Computed values

Mg6SSe2Te3 (space group Pm), +2.4% biaxial strain parallel to (100)
functional: HSE06 hybrid DFT
calculated band gap: 2.84 eV

YTe (space group P4/nmm), on the lattice of ScTe
functional: DFT (PBEsol)
phonon-limited resistivity at 300 K: 18.1 μΩ cm

Mn3ZnC (space group Pm-3m)
functional: MS-B86bl
volume: 12.3 Å³/atom

HfTaS2Se2 (space group P2/m)
functional: HSE06+D3(BJ)
density of states within about 0.4 eV of the Fermi level: 0.296 states/eV per atom

V2CSi (space group Pmn21)
functional: PBEsol+DMFT
largest lasting moment of a d shell in the paramagnet: 0.115 μB
largest instantaneous moment of a d shell: 1.789 μB
mass enhancement of the quasiparticles: 1.207

CsRb2KH4 (space group P4/mmm), -1.5% biaxial strain in the (001) plane
functional: PET-OMat-S (machine-learned potential)
volume: 27.6 Å³/atom

Sr2Mg4Pt2SnPb (space group Amm2)
functional: r2SCAN+SOC
volume: 24.9 Å³/atom

LaAuS2 (space group Pmma)
functional: MACE-MPA-0 (machine-learned potential)
remark: without LO-TO splitting
top optical phonon: 342 cm-1